Calculated properties

anyuiite (Pb₂Au) was studied in WC, where its N(E) within ~0.2 eV of EF equals 0.391 states/eV per atom.
NbSi₇C₈ (space group No. 156) was studied in PET-OMat-S (machine-learned potential), where its volume equals 11.0 Å3/atom.
SnMnBa₂O₆ (space group No. 164) was studied in MACE-MPA-0 (machine-learned potential), where its c11 equals 121.6 GPa, its c12 equals 40.64 GPa, its c13 equals 17.58 GPa, its c33 equals 195.9 GPa and its c44 equals -0.55 GPa.
Within PBEsol, Zr₂HfBa₃O₉ (space group No. 65) (remark: doubtful) is found to have a direction-averaged hole mass mh (harmonic mean) of 1.160 m_e.